DFT results

Calculations on a C atom (in CH3; bonded to 3 H, and to Ga of the surface) of the adsorbed product of the step AlMe2* → AlMe* + Me* (earlier: AlMe3 monomer dissociates at its bond to Me) on bare amorphous InGaZnO4 (coverage 0.86 per nm²) with HSE06 ΔSCF on r2SCAN+rVV10 geometries (remark: not checked against measurements; one small patch, and a learned potential made the glass; the product may have lower forms) yield a core-level C 1s binding-energy shift (relative to C bonded to 3 H and Al in gaseous AlMe3) of 0.19 eV. With rev-vdW-DF2//r2SCAN+rVV10, we obtain for the etch step (*O)SiF3 + H2(g) → *OH + SiHF3(g) (H2 breaking the last Si-O back bond; once the site has reacted with 2 HF) on α-cristobalite SiO2(101) at a single-silanol coverage of 4.9 groups/nm² (supercell cross-section 1.63 nm²) (remark: r2SCAN+rVV10 missed its lab check on barriers) an activation barrier (from the adsorbed state) of 2.22 eV, a transition-state energy (relative to the separated reactants) of 2.18 eV, a reverse barrier (from the adsorbed products) of 1.30 eV and an overall barrier (largest rise from any state to a later one, desorption included) of 2.22 eV.